DFT results

HSE06 ΔSCF on r2SCAN+rVV10 geometries gives a surface Hf atom (bonded to 6 O, and to I of the adsorbate; 1.8 Å below the adsorbate-free surface's top heavy atom; one of 3 alike) beside reacted HfI4 (split into HfI3 (on Hf and O) and I (on Hf)) on OH-terminated m-HfO2(-111) (terminal OH: 2.3 nm⁻², bridging OH: 2.3 nm⁻²) (coverage 0.76 per nm²) (remark: its lab check passed, but had no case like this; other products may be lower; less sure for a transition metal in a compound) a core-level Hf 4f7/2 binding-energy shift (relative to the substrate's own line) of 0.09 eV.